First-principles data

rev-vdW-DF2 predicts that the band of the rock of NH2 bonded to Hf and Si (one mode per cell) at the reacting site after the step N-H* + Hf(NEtMe)4 → N-Hf(NEtMe)3* + HNEtMe on α-cristobalite SiO₂(101) surface with 4.9 NH₂/nm² (lateral cell size 1.6 nm²) (remark: not checked against measurements; one of several forms of this termination; the product may have lower forms; less sure, as it couples to atoms that were held) has an absolute IR intensity A per cell (E-field perpendicular to the surface) of 1.5 km/mol.